Rh<sub>6</sub>PdCu (space group C2/m, #12), C2/m order with 83% unlike pairs; DFT-PBEsol; density of states within about 0.4 eV of the Fermi level: 1.336 states/eV per atom; energy relative to the C2/m order with 50% unlike pairs: -1.869 meV/atom
Ga<sub>3</sub>B<sub>3</sub>As<sub>4</sub>Sb<sub>2</sub> (space group P3m1, #156); MACE-MPA-0 (machine-learned potential); volume: 20.1 Å³ per atom
C<sub>8</sub>H<sub>5</sub>NiS<sub>5</sub> (space group P2<sub>1</sub>, #4), at 6 GPa; HISS; calculated band gap: 1.31 eV
MgSe (space group P63/mmc); r2SCAN+rVV10; volume: 24.3 Å³ per atom
ordered Ga<sub>0.5</sub>Al<sub>0.5</sub>Se<sub>0.875</sub>S<sub>0.125</sub> (space group P3m1, #156), +4.5% biaxial strain in the (0001) plane; PET-MAD-S 1.6+D3(BJ) (machine-learned potential); energy relative to the unstrained cell: 33.56 meV/atom; mean in-plane stress, positive in tension: 4.594 GPa
C10H10O4Te2 (space group P-1), at 0.5 GPa; r2SCAN+D3(BJ); volume: 10.8 Å³ per atom
ordered Ti<sub>3</sub>Te<sub>0.5</sub>S<sub>0.5</sub> (space group Pm, #6); HISS+SOC (remark: doubtful: it includes the strain energy of another functional's geometry); energy relative to the Amm2 order with 0% unlike pairs: 6.718 meV/atom
V<sub>6</sub>CrGe (space group Pm-3, #200); DFT-r2SCAN; volume: 13.0 Å³ per atom